Simulation summary

- KCaFe4P4 in P4/mmm, No. 123: DFT-PBEsol total magnetic moment per atom 0.00 μ_B/atom
- Na2Zn2Se3 in C2/c: r²SCAN+rVV10 total magnetic moment per atom 0.00 μ_B/atom
- titanium(IV) oxysulfate (TiO(SO4)) in C2/c, No. 15: r²SCAN+rVV10 total magnetic moment per atom 0.00 μ_B/atom
- Ga7Ti8RuF48 in P-1, No. 2: hybrid DFT (HSE06) total magnetic moment per atom 0.11 μ_B/atom
- LiCoMnO4 in Imma, No. 74: DFT (r2SCAN) total magnetic moment per atom 0.00 μ_B/atom
- Sr2AsBr in R-3m, No. 166: r²SCANh total magnetic moment per atom 0.00 μ_B/atom
- La4Au2O in Cmce, No. 64: r²SCAN+rVV10 total magnetic moment per atom 0.00 μ_B/atom
- BaLa2O4 in Fd-3m, No. 227: DFT (r2SCAN) total magnetic moment per atom 0.00 μ_B/atom
- ScIrAs in P-62m, No. 189: DFT (r2SCAN) total magnetic moment per atom 0.00 μ_B/atom
- Cs2CaCl4 in I4/mmm, No. 139: DFT (r2SCAN) total magnetic moment per atom 0.00 μ_B/atom
- Zr10In3Sb3 in P-62m, No. 189: DFT (r2SCAN) total magnetic moment per atom 0.00 μ_B/atom
- MgHf3N in Pm-3m, No. 221: r²SCANh total magnetic moment per atom 0.00 μ_B/atom
- Hf2Ir3Si4 in Cmce, No. 64: DFT (r2SCAN) total magnetic moment per atom 0.00 μ_B/atom
- Y3AlN in Pm-3m, No. 221: r²SCAN+rVV10 total magnetic moment per atom 0.00 μ_B/atom
- LiCa3Sn3 in C2/m, No. 12: r²SCAN+rVV10 total magnetic moment per atom 0.00 μ_B/atom
- La2MgNbO6 in P21/c, No. 14: DFT (r2SCAN) (remark: the magnetic order is undecided) total magnetic moment per atom 0.10 μ_B/atom
- Ba2RuO3 in Immm, No. 71: DFT (r2SCAN) total magnetic moment per atom 0.00 μ_B/atom
- Y2AgSe in Cmcm, No. 63: DFT (r2SCAN) total magnetic moment per atom 0.00 μ_B/atom
- Sr2TaO4 in I4/mmm: r²SCAN+rVV10 total magnetic moment per atom 0.00 μ_B/atom
- RhCd7Zn8Sn16Sb32 in P-4, No. 81: r²SCAN+rVV10 total magnetic moment per atom 0.00 μ_B/atom
- Ca24Mg7ScO32 in Fmmm: r²SCAN0 total magnetic moment per atom 0.00 μ_B/atom
- α-titanium aluminum carbide 312: DFT (r2SCAN) total magnetic moment per atom 0.00 μ_B/atom
- CuCdF4 in I4/mcm, No. 140: r²SCAN+U+rVV10 total magnetic moment per atom 0.00 μ_B/atom
- Hf2ZrN2 in R-3m, No. 166: DFT (LDA) total magnetic moment per atom 0.00 μ_B/atom